First-principles data

Mo(110) (bare) against a-Si₃N₄ terminated by NH₂ at 4.3 per nm² and NH at 4.3 per nm², initial uptake of MoCl5 after the inhibitor imidazole (100 Pa; a full layer wherever it stays), 10 Pa precursor partial pressure | transition-state theory on optB88-vdW//r2SCAN+rVV10 (no better than guessing on published processes) (remark: r2SCAN+rVV10 missed its lab check on sticking probabilities; first steps on ideal surfaces, not a film's selectivity; one patch of a glass that a learned potential made; the slab has a lower form; this approach missed its lab check on selectivity; uptake on Mo(110) may be too high; uptake on Si3N4 is rough) | log10 of the relative uptake rate on Mo(110) versus Si₃N₄ at 250 °C 0.0 | log10 of the relative uptake rate on Mo(110) versus Si₃N₄ at 400 °C 0.0 | log10 of the relative uptake rate on Mo(110) versus Si₃N₄ at 550 °C 0.4